First-principles data

At the SevenNet-0 (machine-learned potential) level, Ga2AlAs3 in F222 shows an average volume per atom of 19.2 Å³/atom. At the LDA level, Rh5NiS8 in I-4m2 shows a DOS near EF (about ±0.4 eV) of 0.574 states/eV per atom. According to GGA-PBEsol, ordered Cd0.5Hg0.5S in P3m1 has a length of lattice vector a of 4.142 Å, a lattice constant c of 13.48 Å, a mass density of 6.254 g cm⁻³, an average distance from each atom to its closest neighbor of 2.531 Å and a separation of the closest pair of atoms of 2.524 Å. According to r2SCAN+rVV10, L21 TaNi2Ga(110) (10.4 Å film) has a DOS near EF (about ±0.2 eV) of 0.613 states/eV per atom. According to PET-OMAD-S (machine-learned potential), Ga5NAs4(100) in Imm2 (3.8 Å film) has a surface energy per unit area of 0.49 J/m^2. At the r2SCAN+D3(BJ) level, neutral V_S (site 6 of 8) in TaW2MoS8 in P1 (24-atom cell) (remark: doubtful: the average over energy may be far from the value at the Fermi level itself, and can even change the other way) shows a DOS near EF (about ±0.4 eV) of 0.135 states/eV per atom. According to r²SCAN, neutral C_i in Hf6NbC7 in R-3m (42-atom cell) has a largest displacement magnitude among host-lattice atoms of 0.610 Å. At the SG4 level, YNi2Zn(001) in Pmma (19.6 Å film) shows a DOS near EF (about ±0.2 eV) of 0.663 states/eV per atom. At the HSE level, V4SnC2Se(11-20) in P-6m2 (4.6 Å film) shows a theoretical E_gap of 0.00 eV. According to GGA-PBEsol, Eu2CN2Cl2(100) in C2/m (14.2 Å film) has a total magnetic moment per atom of 2.00 μ_B/atom. At the HSE level, HgGa4Sb4Te in R3m shows a theoretical widest gap in the density of states around EF of 0.507 eV and a theoretical HOMO-LUMO gap of 0.507 eV. According to r²SCAN, a neutral Ag vacancy in AgCuIn2Bi2 in F222 (36-atom cell) has a DOS near EF (about ±0.4 eV) of 0.393 states/eV per atom. At the r2SCAN+rVV10 level, neutral Co_Y in YMnCo4 in F-43m (24-atom cell) shows a DOS near EF (about ±0.4 eV) of 0.768 states/eV per atom, a near-EF spin polarization of -64.91 % and a maximum local spin moment of 3.898 μB. At the r²SCAN level, Pd3Sb2(010) in Ibam (5.4 Å film) shows an average distance from each atom to its closest neighbor of 2.619 Å, a slab thickness d between the centres of the outermost atoms of 3.174 Å and a separation of the closest pair of atoms of 2.611 Å. At the SOGGA level, Ti3Ir2Ge3(10-10) in P-62m (6.1 Å film) (remark: doubtful: it includes the strain energy of another functional's geometry) shows a surface energy per unit area of 2.37 J/m^2. At the r²SCAN level, the (11-20) surface of Ta2WN3 in P-6m2 (8.7 Å film) shows an average distance from each atom to its closest neighbor of 2.125 Å, a slab thickness d between the centres of the outermost atoms of 7.165 Å and a separation of the closest pair of atoms of 2.032 Å. At the r²SCAN level, neutral V_Al (next to 8 Al, 1 Nb and 3 Ti) in TiNbWAl9 in Cm (36-atom cell) shows a DOS near EF (about ±0.4 eV) of 0.309 states/eV per atom. At the HISS level, a (110) thin film of Ba2AuP (about 8 Å thick (on the ordered crystal's own axes), with As for the outermost P) shows a CBM depth below vacuum of 2.52 eV. At the r²SCAN level, RuGeSi in P4/nmm shows an average volume per atom of 15.1 Å³/atom. At the r2SCAN+SOC level, ordered In0.5Ga0.5As0.5Sb0.5(110) in P4mm (13.4 Å film) shows a DOS near EF (about ±0.2 eV) of 0.349 states/eV per atom. According to MACE-MPA-0 (machine-learned potential), the (10-10) surface of La3CoGa3Ge2 in P-62m (12.4 Å film) has a surface energy per unit area of 0.77 J/m^2. At the r²SCAN level, neutral V_Hf (next to 8 Fe) in Hf3Fe2Ni in P4/mmm (24-atom cell, from the pure elements) shows a ΔEf of 3.90 eV. At the HSE level, FeNi5Pt8In2 in Fmmm shows a total magnetic moment per atom of 0.66 μ_B/atom. At the r2SCAN+rVV10 level, Ti2ZrMoTe8 in P2/m (remark: not the ground state) shows a length of lattice vector a of 6.631 Å, a b lattice parameter of 7.628 Å, a lattice constant c of 6.653 Å, a mass density of 6.433 g cm⁻³, an average distance from each atom to its closest neighbor of 2.782 Å and a lattice parameter β (conventional cell) of 90.03 °.